Computed values

Formula & Case & Method & Remark & Width (standard deviation) of the distribution of initial-state 1s shifts over gallium atoms [eV] & Minimum initial-state ΔBE(Ga 1s) referenced to the average BE [eV] & Maximum initial-state Ga 1s CLS (site BE minus the atoms' mean BE) [eV] \\
\hline
amorphous gallium-zinc oxide (5:1 Ga:Zn) & 60 Ga atoms, defect-free, melt-quenched sample 8 & r2SCAN & not checked against measurements; a learned potential made the glass & 0.21 & -0.44 & 0.39 \\